ZrSnSSe3, 2D slab
functional: DFT-r2SCAN
computed direct gap E_g,dir: 0.829 eV

ordered SnS1.5Se0.5 (P-1, No. 2), -2.4% biaxial strain in the (001) plane
functional: r2SCAN+D3(BJ)
average volume per atom: 23.3 Å³ per atom

MgScAlTe4 (I-4, No. 82), +0.5% uniaxial strain along [110]
functional: DFT-r2SCAN
computed bandgap energy: 1.65 eV

SrCu (P63/mmc, No. 194)
functional: DFT-PBEsol
incompressibility: 26 GPa

ordered Mg0.5Hg0.25Cd0.25Se (P31m, No. 157)
functional: DFT-PBEsol
hole conductivity effective mass (directional harmonic mean): 0.248 mₑ
energy relative to the ordered P3m1 structure: 0.392 meV per atom

CrSb2Se6 (R3, No. 146)
functional: TM
remark: doubtful: it includes the strain energy of another functional's geometry
heat of formation: -0.22 eV/atom

Ni4In3Sn2Sb (P3m1)
functional: WC
mean density of states in a window of roughly ±0.2 eV centred on E_F: 0.396 states/eV per atom

La3In3Si (Imm2, No. 44)
functional: r2SCAN+SOC
mean density of states in a window of roughly ±0.2 eV centred on E_F: 0.749 states/eV per atom